Simulation summary

Formula	Space group	Case	Method	Remark	Result
Ca$_{2}$Pd$_{9}$Sb$_{4}$	P$\bar{3}$m1, #164	-	r²SCAN+SOC	-	mean density of states in a window of roughly ±0.4 eV centred on E$_{F}$ 0.455 states/eV per atom
MgGeN2	P21/c	-	PET-OMat-S+D3(BJ) (machine-learned potential)	-	lowest optical-branch frequency at the BZ center (negative for an imaginary mode) 121.7 1/cm
TiNiSnS3	-	As substituting for Sn in a sheet, 1 in 6	r²SCAN	-	unit-cell parameter a 3.525 Å; b 9.597 Å; vertical height h between the lowest and highest atoms 6.109 Å; average distance from the impurity site to the 3 nearest atoms 2.602 Å; ΔA$_{atom}$/A$_{atom}$ 0.383 %
Pt$_{3}$AuZn$_{4}$	P4/mmm, #123	(110) face, 8.1 Å slab	HSE06	-	mean density of states in a window of roughly ±0.2 eV centred on E$_{F}$ 0.265 states/eV per atom
WAlO$_{4}$	P2$_{1}$/c, #14	(001) face, 10.0 Å slab	HSE06	doubtful	electron affinity 4.2 eV
InGa$_{2}$Al$_{2}$As$_{5}$	Cm, #8	-	r²SCAN	-	mean nearest-neighbour (NN) distance of indium for a coordination number of 6 2.809 Å; mean nearest-neighbour (NN) distance of gallium for a coordination number of 6 2.693 Å
Sr$_{6}$Ga$_{5}$N	R$\bar{3}$c, #167	-	r²SCAN	-	mean density of states in a window of roughly ±0.4 eV centred on E$_{F}$ 0.405 states/eV per atom
WRu$_{3}$Si$_{2}$	P4/mmm, #123	neutral N interstitial defect ($\mathrm{N_{i}}$), relative to the pure elements, supercell of 24 atoms	BLYP	doubtful: it includes the strain energy of another functional's geometry	formation energy E$_{f}$ 0.2 eV
Cd4HgO5	C2/m	(100) surface, 19.3 Å film	r²SCAN	-	specific surface energy 1.5 J/m^2
Y$_{2}$BiO$_{2}$	I4/mmm, #139	Ge substitutional on Bi ($\mathrm{Ge_{Bi}}$), 1 out of 5	HSE06	-	mean density of states in a window of roughly ±0.4 eV centred on E$_{F}$ 0.131 states/eV per atom
Cs$_{5}$CuSb$_{2}$	R$\bar{3}$m, #166	-	PBEsol	-	effective mass of electrons 0.20 m0
ScInS$_{2}$	P6$_{3}$/mmc, #194	(11$\bar{2}$0) face, 3.7 Å slab	r²SCAN	-	ionization potential (IP) 5.8 eV
Au$_{8}$CuSn$_{2}$	Immm, #71	neutral C interstitial defect ($\mathrm{C_{i}}$), 33 atoms per supercell	r²SCAN	-	largest atomic shift in the host crystal 0.733 Å
Y2RhSn	P21/m	-	PET-MAD-S 1.6 (machine-learned potential)	-	lowest optical-branch frequency at the BZ center (negative for an imaginary mode) 61.33 1/cm
Mg5Sb	Cmmm	-	PBEsol	-	mean density of states in a window of roughly ±0.4 eV centred on E$_{F}$ 0.403 states/eV per atom
MgZn$_{3}$SSe$_{3}$	P3m1, #156	(11$\bar{2}$0) face, 9.9 Å slab	LDA	doubtful: it includes the strain energy of another functional's geometry	specific surface energy 0.5 J/m^2
MgZn$_{4}$Se$_{4}$Te	Imm2, #44	(010) face, 8.2 Å slab	r²SCAN+D4	-	electron affinity 3.6 eV
Ti$_{6}$PtNiSi$_{8}$	Pm, #6	neutral Ti-site vacancy ($\mathrm{V_{Ti}}$) (site 6 of 6), relative to the pure elements, supercell of 32 atoms	PBEsol	-	formation energy E$_{f}$ 2.1 eV
Heusler MnNi$_{2}$Sb	-	neutral Ni-site vacancy ($\mathrm{V_{Ni}}$), 32 atoms per supercell	PBEsol	-	mean density of states in a window of roughly ±0.4 eV centred on E$_{F}$ 0.574 states/eV per atom; spin polarization near the Fermi level -11.76 %; M$_{tot}$ per cell 31.09 Bohr magnetons; largest single-site spin moment (m$_{max}$) 3.516 Bohr magnetons
Hf$_{3}$Ti$_{2}$S$_{5}$Se$_{5}$	Cm, #8	ultrathin sheet, 1-layer slab	r²SCAN+D3(BJ)	-	ionization potential (IP) 5.9 eV
SrPb$_{2}$Te$_{3}$	P$\bar{3}$m1, #164	neutral Te-site vacancy ($\mathrm{V_{Te}}$) (next to 3 Pb and 3 Sr), relative to the pure elements, supercell of 24 atoms	r²SCAN+rVV10	-	formation energy E$_{f}$ 3.3 eV
MgPd2Zn	Immm	-	r²SCAN	-	volume 15 Å^3/atom
HfMoGe	Pnma, #62	(001) face, 12.4 Å slab	BEEF-vdW	-	mean density of states in a window of roughly ±0.2 eV centred on E$_{F}$ 0.540 states/eV per atom
InGaAl4As6	P3m1, #156	point defect As_Ga⁰, 48-atom simulation cell	r²SCAN	-	M$_{tot}$ per cell 0.000 Bohr magnetons; largest single-site spin moment (m$_{max}$) 0.000 Bohr magnetons